O interstitial in amorphous In-Zn-O (In:Zn = 1:5), site geometry at q = 0: peroxide, O(1)–Zn 2.05 Å, O(1)–In 2.39 Å, O(2)–Zn 2.03, 2.22 Å; HSE06 (relaxed in HSE06) (remark: a learned potential made the glass; not checked against measurements, and a related check on crystals missed; one site in one model); effective electron–electron correlation energy U -1.06 eV